We ran HISS on a cobalt-on-nickel substitution (Co_Ni) in IrNi2Sb6 (P-31m, no. 162) (1 in 6) and found that its DOS near EF (about ±0.4 eV) is 0.276 states/eV per atom.

We ran GGA-PBEsol on a (11-20)-oriented RuCo2Ni surface (P-6m2, no. 187) (6.4 Å film) and found that its γ_surf is 2.94 J/m2.

When the neutral oxygen interstitial (O_i) in Ta5NbAs3P3 (P3m1, no. 156) (36-atom cell) is calculated with r2SCAN meta-GGA, the DOS near EF (about ±0.4 eV) is 0.159 states/eV per atom.

When neutral antisite nickel on the germanium sublattice (Ni_Ge) (4-fold site) in Ca2Ni4CuGe3 (P-4m2, no. 115) (30-atom cell, from the pure elements) is calculated with GGA-PBEsol, the formation enthalpy is 1.54 eV.

When a (001)-oriented Ta10W surface (C2/m, no. 12) (18.5 Å film) is calculated with GGA-PBEsol, the γ_surf is 3.02 J/m2.

When a scandium-on-titanium substitution (Sc_Ti) (site 2 of 2) in Ti4InC2P (P-6m2, no. 187) (1 in 16) is calculated with vdW-DF3-opt1, the DOS near EF (about ±0.4 eV) is 0.518 states/eV per atom.

When CoVO4 (Cmcm, no. 63) is calculated with r2SCAN meta-GGA, the a is 5.438 Å, the unit-cell edge length b is 8.121 Å, the cell length c is 5.751 Å, the D_calc is 4.548 g/cm^3, the average distance from each atom to its closest neighbor is 1.738 Å and the shortest interatomic contact is 1.648 Å.

We ran PBEsol+DMFT on CoNi2 (P-3m1, no. 164) and found that its largest lasting magnetic moment of any d shell in the paramagnetic regime is 0.956 μ_B, its max. d-shell μ_inst is 1.662 μ_B and its quasiparticle mass enhancement is 2.322.

We ran optB88-vdW+SOC on Co4Ni (I4/m, no. 87) and found that its magnetization M is 1.39 μ_B/atom.

When RuO2 (C2/m, no. 12) is calculated with TM (remark: doubtful: it includes the strain energy of another functional's geometry), the formation energy per atom is -0.98 eV per atom. When RuO2 (tetragonal, P42/mnm) is measured, the formation enthalpy is -305 kJ/mol (298 K).

When the (100) surface of In3P2As (C2) (18.9 Å film) is calculated with HSE06 hybrid DFT, the conduction band minimum below the vacuum level is 4.04 eV.

When a tin-on-indium substitution (Sn_In) in ScZrIn (P6_3/mmc, no. 194) (1 in 12) is calculated with r2SCAN meta-GGA, the ΔE_sub is -0.66 eV.

When a (0001)-oriented AuAl surface (P6_3/mcm, no. 193) (9.5 Å film) is calculated with r2SCAN meta-GGA, the γ_surf is 1.01 J/m2.

We ran r2SCAN meta-GGA on a (110)-oriented MgLaZnIn surface (F-43m, no. 216) (5.1 Å film) and found that its γ_surf is 0.84 J/m2.

We ran GGA-PBEsol on a neutral Sb vacancy in a sheet of SiSbSe3 (30-atom cell) (remark: doubtful) and found that its work function φ is 5.54 eV.

When a (010)-oriented GaAlS2Se surface (Cm, no. 8) (5.6 Å film) is calculated with GGA-PBEsol (remark: doubtful: the cells may differ in a second way, such as a distortion that only some of them made, so their differences needn't come from the stated change), the conduction band minimum below the vacuum level is 4.16 eV.